First-principles data

When an unsupported (001) nanosheet comprising 6 cationic layers of t-Hf0.5Zr0.5O2 (P42/nmc) (indexed with a = 3.6 Å, b = 3.6 Å, c = 5.2 Å, alternating Hf/Zr planes, -3% in-plane biaxial strain, unpassivated) is calculated with one-shot HSE06 on r2SCAN+rVV10 orbitals and geometries (remark: this method missed its lab check; the k-mesh can miss a band edge), the ionization energy from the bulk VBM averaged over both surfaces is 8.91 eV.
When the 3-cation-layer free-standing (0001) slab of hexagonal wurtzite GaN (P63mc) ((2×2) surface cell of 35 Å², F⁻ added to the positive face and H⁺ to the negative face, 3 of each) is calculated with HSE06 on r2SCAN+rVV10 geometries (remark: this method missed its lab check; sensitive to the arrangement of H; the k-mesh can miss a band edge), the ionisation energy from the bulk band edge (polarisation's positive face) is 8.03 eV and the bulk-referenced ionization potential of the negatively polarized surface is 4.83 eV.
We ran r2SCAN+rVV10 on an isolated slab with 8 metal-atom layers built from bulk P21/c HfO2 in the (-101) orientation (under +3% biaxial strain, clean surfaces) (remark: not checked against measurements; the k-mesh can miss a band edge) and found that its E_vac − E_VBM averaged over both surfaces is 6.56 eV, its χ (mean of both faces) is 1.85 eV and its theoretical bandgap (counting any surface states) is 4.71 eV.
When an unsupported (112) nanosheet comprising 8 cationic layers of t-ZrO2 (P42/nmc) (planes indexed in a 3.6 Å × 3.6 Å × 5.2 Å cell, no surface passivation, after in-plane cell relaxation, using pre-relaxation areas) is calculated with one-shot HSE06 on r2SCAN+rVV10 orbitals and geometries (remark: not checked against measurements; the film left that phase as it relaxed, and what it became depends on the search; the k-mesh can miss a band edge), the E_vac − E_VBM averaged over both surfaces is 7.67 eV, the χ (mean of both faces) is 2.48 eV and the theoretical bandgap (counting any surface states) is 5.19 eV.
We ran one-shot HSE06 on r2SCAN+rVV10 orbitals and geometries on an unsupported 4-cation-layer slab model of the (110) surface of cubic fluorite CeO2 (Fm-3m) (zero adsorbate coverage) (remark: this method missed its lab check; the k-mesh can miss a band edge) and found that its ionization energy from the bulk VBM averaged over both surfaces is 6.08 eV.
When the 4-cation-layer free-standing (100) slab of NaCl-type MgO (Fm-3m) (zero adsorbate coverage) is calculated with r2SCAN+rVV10 (remark: the same calculation in HSE06 missed its lab check; the k-mesh can miss a band edge), the ionization energy from the bulk VBM averaged over both surfaces is 5.46 eV.
When the 4-cation-layer free-standing (0001) slab of hexagonal wurtzite ZnO (P63mc) ((2×2) surface cell of 36 Å², F⁻ added to the positive face and H⁺ to the negative face, 2 of each) is calculated with one-shot HSE06 on r2SCAN+rVV10 orbitals and geometries (remark: this method missed its lab check; sensitive to the arrangement of H; the k-mesh can miss a band edge), the ionisation energy from the bulk band edge (polarisation's positive face) is 7.89 eV and the bulk-referenced ionization potential of the negatively polarized surface is 6.02 eV.
When a substrate-free brookite-type TiO2 film ((001) orientation, 6 cation layers) ((a, b, c) = (9.2, 5.4, 5.1) Å for indexing, 2:1 F-for-O exchange on both faces, 1 O replaced per face per 50 Å² cell) is calculated with r2SCAN+rVV10 (remark: the same calculation in HSE06 missed its lab check; the k-mesh can miss a band edge), the ionization energy from the bulk VBM averaged over both surfaces is 7.78 eV.
When a free-standing α-PbO2-type (Pbcn) SnO2(100) slab with 8 cation layers (bare slab, Miller indices for a 4.7 × 5.7 × 5.2 Å cell) is calculated with r2SCAN+rVV10 (remark: not checked against measurements; the k-mesh can miss a band edge), the E_vac − E_VBM averaged over both surfaces is 8.29 eV, the χ (mean of both faces) is 6.64 eV and the theoretical bandgap (counting any surface states) is 1.65 eV.
When a free-standing (101) film of 6 cation layers cut from tetragonal (P42/nmc) Hf0.5Zr0.5O2 (indexed on a 3.6 × 3.6 × 5.2 Å cell, Hf and Zr in alternate planes, bare, doped with 2 Gd for Hf and 1 O vacancy per 45 Å² cell, dopants in the second cation layer) is calculated with r2SCAN+rVV10 (remark: not checked against measurements; the k-mesh can miss a band edge; 4f levels left out), the ionization energy (IE) on the side nearer the dopant atoms is 5.96 eV, the ionisation energy of the far face is 7.14 eV, the electron affinity (E_vac − E_C), near-dopant face is 2.01 eV, the electron affinity (E_vac − E_C), far face is 3.19 eV and the theoretical bandgap (counting any surface states) is 3.96 eV.
When the 4-cation-layer α-Ga2O3(11-20) slab (corundum, R-3c) in vacuum (bare slab, Miller indices for a 5.0 × 5.0 × 13.4 Å cell) is calculated with one-shot HSE06 on r2SCAN+rVV10 orbitals and geometries (remark: not checked against measurements; it may have no barrier to the lower form; only metastable; the k-mesh can miss a band edge), the ionization potential (IP) at the face with the higher vacuum level is 8.28 eV, the surface ionization potential on the side where the vacuum level lies lower is 8.00 eV, the E_EA on the high-vacuum-level side of the film is 5.02 eV, the lower-vacuum-level-side electron affinity is 4.73 eV and the theoretical bandgap (counting any surface states) is 3.26 eV.